Computed values

1. monoclinic C6H12CaMnO12 in C2/c, monoclinic: HSE06 hybrid DFT theoretical monolayer band gap 4.87 eV
2. triclinic Nb2AgF12 in P-1, triclinic: HSE06 hybrid DFT theoretical monolayer band gap 3.30 eV